At the DFT-HSE06 level, a defect pair of a lithium-on-aluminum substitution and a gallium-on-aluminum substitution (Li_Al–Ga_Al) in wurtzite aluminum nitride in P63mc (charge 0, spin 1, about Cs symmetry, nucleus: N with 3 Al at 1.89 to 1.92 Å and 1 Li at 2.21 Å, with the most spin) shows an isotropic ¹⁴N hyperfine coupling a of 10.1 MHz, an axial ¹⁴N hyperfine coupling b (A∥ = a + 2b) of 17.5 MHz, a quadrupole coupling eQVzz/h of ¹⁴N of 5.57 MHz, a field-gradient asymmetry η of 0.02, a net spin on the atom (in its Voronoi cell) of 0.752 electrons and a net s spin on the atom (in its PAW sphere) of 0.017 electrons.